First-principles data

1. intermetallic Pd5Zn2In2 in #164, (01-12)-oriented surface: DFT (r2SCAN) surface energy 1.10 J/m²
2. Ni4SiP7 in #146, (10-11)-oriented surface, NM calculation: DFT (r2SCAN) surface energy 1.09 J/m²
3. BaHf(BO3)2 in #148, (01-12)-oriented surface: DFT (r2SCAN) surface energy 0.81 J/m²
4. AgMgF5 (silver magnesium fluoride) in #74, (101)-oriented surface: DFT (r2SCAN) (remark: may be polar) surface energy 0.37 J/m²
5. ordered Ga0.5Al0.5Ge0.5Si0.5As in #186, (11-21)-oriented surface: r2SCAN+rVV10 (remark: may be polar) surface energy 1.16 J/m²
6. Ni3O4 in Cmmm, (201) surface: r2SCAN+U surface energy 1.25 J/m²
7. LiAlGe6 (lithium aluminum germanide) in #2, (1-10)-oriented surface: r2SCAN+rVV10 surface energy 1.13 J/m²
8. Ag2BiZn2GaTe2O12 in #142, (110)-oriented surface: DFT (r2SCAN) (remark: perhaps lowered by a distortion) surface energy 1.01 J/m²